First-principles data

crystal & system & functional & Al-Cl distance (bond that the reaction forms) [Å] & Al-Cl Mayer bond order (bond that the reaction forms) \\
\hline
product adduct in the gas-phase ligand-exchange reaction of MoH2Cl2 with AlH3 to give MoH3Cl and AlH2Cl & triplet & ωB97X-D3(BJ) & 2.11 & 1.15 \\